crystal  space group  system  functional  remark  result
the gas-phase dissociative ionization e⁻ + MeOCH2CH2OMe → CH3OCH2CH2OCH2⁺ (rearranged) + H + 2 e⁻  -  parent molecule: 1,2-dimethoxyethane  PBE0-D3(BJ)//ωB97X-D3(BJ)  -  0 K thermochemical limit for the reaction 10.13 eV
Pca2_1 ZrO₂ (001) slab in vacuum (6 cation layers)  -  polar axis ∥ c, 1×2 cell (53 Å²), OH⁻ adsorption on the (+) face and H⁺ adsorption on the (−) face, 1 each per cell  r²SCAN+rVV10  not checked against measurements  cation interlayer relaxation Δd_1,2 vs. bulk (counted from the P+ surface) -2.3 %; cation interlayer relaxation Δd_2,3 vs. bulk (counted from the P+ surface) 1.8 %; cation interlayer relaxation Δd_3,4 vs. bulk (counted from the P+ surface) 0.4 %; cation interlayer relaxation Δd_4,5 vs. bulk (counted from the P+ surface) 2.1 %; cation interlayer relaxation Δd_5,6 vs. bulk (counted from the P+ surface) 0.0 %
Mo₂N  I4₁/amd  random distribution of nitrogen vacancies, 6.2 defects per 100 lattice sites, i.e. 19% of the N sublattice, static lattice, directionally averaged  LDA + Kubo-Greenwood on PBEsol geometries  not checked against measurements; the perfect host distorts too; even the perfect host changes shape in PBEsol, so it may not keep this structure  ρ_0 67.7 micro-ohm cm; ratio of residual resistivity ρ_0 to defect content 11 μΩ cm per % of sites
N-terminated NaCl-type TiN(111)/fcc Ir(111) heterostructure  -  bottom-to-top order, 13:16 surface-cell match, maximum strain 0.4%, 14° twist between close-packed rows of successive crystals  PBEsol + Landauer transport  the same calculation in r2SCAN missed its lab check on sharp joins of pure metals; an idealized interface  resistance-area product 1.46 fΩ m²; average electron reflection probability R from the lower TiN side 63.9 %; R̄ (incident from top Ir) 75.0 %; area-normalized Landauer conductance 0.4768 ×10¹⁵ S/m²
SiO₂ (amorphous, 4.1 surface OH per nm²)  -  C atom (in C6H15O3Si; bonded to 2 H, O and C; one of 3 alike) of the adsorbed product of the step O-H* + Si(OEt)4 → O-Si(OEt)3* + EtOH, areal coverage of 0.69 per square nanometer  r²SCAN on r²SCAN+rVV10 geometries  one small patch, and a learned potential made the glass; the surface is metastable, as it has a lower form; the product may have lower forms  ground-state partial charge on C from Bader analysis 0.52 e; atoms-in-molecules (AIM) charge on C with the core vacancy present and its charge counted -0.55 e; ΔN_Bader of the adsorbate (core-hole state minus ground state, overestimates charge transfer) 0.06; CLS_max − CLS_min for C 1s over like atoms (initial state) 0.29 eV
glassy InGaZnO₄  -  O atom (bonded to 2 In and 1 Ga; 3.28 Å from the defect) at interstitial H (charge -1; as a hydroxyl; nearest metals Zn at 2.3 Å, Ga at 2.3 Å, In at 2.6 Å, Ga at 2.7 Å and Ga at 3.2 Å)  LAK on r²SCAN geometries  such values missed their lab check; a learned potential made the glass; it may ionize in a larger cell; metals trap two of the electrons, and in HSE06 such forms are almost never as stable as charge +1; includes a lasting rearrangement of the glass  ¹⁷O quadrupolar coupling constant C_Q 5.58 MHz
gaseous GaH2(NH2)  -  name: amidodihydridogallium  B2GP-PLYP-D3(BJ)//ωB97X-D3(BJ)  not checked against measurements  adiabatic IP 9.14 eV
vacant O site near the interface of orthorhombic-phase Hf₀.₅Zr₀.₅O₂(100) on amorphous Al₂O₃  -  interface 1, depth 0.0 Å into a-Al₂O₃, CN(Al) = 2, CN(Hf) = 1, CN(Zr) = 1  hybrid DFT (HSE06)  one site in one model  total spin magnetization in charge state 0 0.00 μB; smallest Al-Al interatomic distance across the vacant site (charge state 0) 2.91 Å
dissociation of adsorbed Si₂H₆ into adsorbed SiH₃SiH₂ and H on Cl-precovered Mo(110) (5.3 Cl atoms per nm²)  -  periodic surface cell of 1.12 square nanometres  harmonic transition-state theory on RPBE//rev-vdW-DF2  the layer rearranges into a higher form than its reference, and a lower one may exist; an adsorbate has partly split; an adsorbed state may be short-lived  log10 of the reverse rate coefficient in s⁻¹ per surface site at 300 °C, for unit coverages of the reacting species 13.1
NiSi  Pnma  substitutional Pt-Pt pair on Ni sites, MnP prototype, 96-site cell, d_pair = 2.74 Å, d_sites = 2.65 Å, 3 host atoms neighboring both defects  DFT (r2SCAN)  not checked against measurements  binding energy of the complex (positive if association is favoured) -0.047 eV
gas-phase ion-pair formation e⁻ + Mo(NtBu)2(NH2) → Mo(NtBu)(NH2)⁻ + NtBu⁺ (rearranged) + e⁻  -  -  ωB97M-V//ωB97X-D3(BJ)  not checked against measurements  0 K thermochemical limit for the reaction 9.75 eV
aqueous cleavage of the Si-O bond of Si(C2H5)(OH)2-OSiH3 (a cluster model of a low-k film or a silane's monolayer) by OH⁻  -  3 additional explicit water molecules, 1 M etchant, associative mechanism  ωB97M-V/SMD//B3LYP-D4  this method missed its lab check  ΔG‡(25 °C, largest rise from reactants or any earlier minimum) 66.3 kJ mol⁻¹; per-bond log10 TST rate (rate in s⁻¹) for 1 M etchant at T = 25 °C 1.2; decimal logarithm of the second-order Eyring rate coefficient per bond in dm³ mol⁻¹ s⁻¹ at 25 °C and infinite dilution 3.8